{"compound": "C5 Si3", "space_group": "P-43m, #215", "method": "GFN1-xTB (tight binding)", "volume [Å³ per atom]": 9.7}
{"compound": "La2 P2 Te1 Zn1", "space_group": "P-6m2, #187", "system": "under biaxial strain of -0.75% in the (0001) plane", "method": "PBE0@PBE", "calculated smallest direct gap [eV]": 3.091}
{"compound": "Se7 Te1 Zn8", "space_group": "R3m, #160", "method": "PET-OMat-S (machine-learned potential)", "formation energy [eV per atom]": -0.67}
{"compound": "TiZrO4", "space_group": "I-4m2", "method": "DFT-PBE", "lowest optical phonon at the zone centre (negative if imaginary) [cm⁻¹]": -168.7, "mean electronic relative permittivity": 5.591}
{"compound": "In1 N2 Sc1", "space_group": "P-3m1, #164", "method": "DFT-PBEsol", "electron effective mass [electron masses]": 0.38}
{"compound": "B4 N3 P1", "space_group": "Cm, #8", "system": "under biaxial strain of +1.5% in the (001) plane", "method": "DFT-PBE", "calculated band gap [eV]": 1.87}
{"compound": "Ce2 Cl2 Mn1 N2", "space_group": "I4/mmm, #139", "system": "uniaxial strain ε = +3% along [001]", "method": "DFT-PBEsol", "density of states within about 0.2 eV of the Fermi level [states/eV per atom]": 1.499, "spin polarisation near the Fermi level [%]": 61.39, "energy relative to the unstrained cell [meV/atom]": 1.143, "uniaxial stress, positive in tension [GPa]": 0.817}
{"compound": "sulvanite Cu3NbS4", "system": "uniaxial strain ε = +1% along [001]", "method": "MACE-MPA-0 (machine-learned potential)", "lowest optical phonon at the zone centre (negative if imaginary) [cm⁻¹]": 76.29}